* Ru(0001) with one hcp-bound O atom per four top-layer Ru atoms (2×2 periodicity), surface Ru atom (bonded to O and 9 Ru, and to 2 C of the adsorbate; 0.9 Å below the adsorbate-free surface's top heavy atom) beside the adsorbed product of the step Ru(dmbd)(CO)3 → Ru(dmbd)(CO)2* + CO* (dmbd = 2,3-dimethylbutadiene), adsorbate coverage of 0.99 per nm²: r2SCAN+rVV10 (remark: the product may have lower forms) Ru-O bond distance 2.03 Å, minimum bond distance r_min(Ru–Ru) 2.63 Å, longest Ru–Ru bond 2.85 Å, shortest surface–adsorbate Ru–C distance 2.18 Å, longest Ru–C bond length to the adsorbate 2.20 Å